RbEuCr₂O₈ (C2/m); DFT (r2SCAN); effective electron mass in the a direction 10 m0; electron effective mass along b 25 m0
HfGeTe₄ (Cmc2₁); r²SCAN+rVV10; effective electron mass in the a direction 0.33 m0; electron mass parallel to the c-axis 0.38 m0; electron effective mass along b 0.55 m0
ErY₃S₆ (R-3); r²SCAN+rVV10; in-plane (ab) electron effective mass 2.7 m0; electron mass parallel to the c-axis 1.0 m0
Li₄CeY₃S₈ (R-3m); DFT (r2SCAN); in-plane (ab) electron effective mass 0.56 m0; electron mass parallel to the c-axis 0.66 m0
C16H13BF2O3 (P-1); r²SCAN+rVV10; effective electron mass in the a direction 2.1 m0; effective electron mass at 14° to the [1−1−1] direction 30 m0
FeAs₄ (C222₁); DFT (r2SCAN); effective electron mass in the a direction 0.92 m0; electron mass parallel to the c-axis 1.1 m0; electron effective mass along b 1.4 m0
C₁₃H₂₄N₂O (P2/c); r²SCAN+rVV10; electron effective mass at 2° from the c axis 1.7 m0; electron effective mass along b 5.1 m0; me* at 2° from the (100) plane normal 10 m0
Rb₃Mn₂Br₄Cl₃ (Immm); r²SCAN+U+rVV10; electron effective mass along b 0.50 m0; effective electron mass in the a direction 0.60 m0; electron mass parallel to the c-axis 2.1 m0
GdPoAt (Pmmn); r²SCAN+rVV10; electron effective mass along b 0.84 m0; effective electron mass in the a direction 1.2 m0; electron mass parallel to the c-axis 1.9 m0
Li2In2SiS6 (Cc); DFT (r2SCAN); electron effective mass along a direction 9° from the reciprocal axis c* 0.39 m0; effective electron mass at 9° to the a direction 0.46 m0; electron effective mass along b 0.50 m0
RuBi₄Br₂ (C2/m); r²SCAN+rVV10; electron effective mass along a direction 16° from the reciprocal axis c* 0.31 m0; electron effective mass along b 0.58 m0; effective electron mass at 16° to the a direction 2.2 m0
SrYO(BO3) (Pnma); DFT (r2SCAN); electron effective mass along b 0.41 m0; electron mass parallel to the c-axis 0.70 m0; effective electron mass in the a direction 0.71 m0
Rb₃VTeSe₃ (R3m); r²SCAN+rVV10; in-plane (ab) electron effective mass 1.8 m0; electron mass parallel to the c-axis 1.4 m0
PbReO4F (C2/m); r²SCAN+rVV10; effective electron mass at 12° to the [10−1] direction 1.4 m0; effective electron mass at 4° to the [101] direction 2.8 m0; electron effective mass along b 4.0 m0
monoclinic Tm₂O₃; DFT (r2SCAN); effective electron mass at 20° to the [10−1] direction 0.81 m0; electron effective mass along b 1.0 m0; effective electron mass at 8° to the [101] direction 1.5 m0
K₂NiAs₂ (Cmcm); r²SCAN+rVV10; effective electron mass in the a direction 0.12 m0; electron mass parallel to the c-axis 0.87 m0; electron effective mass along b 24 m0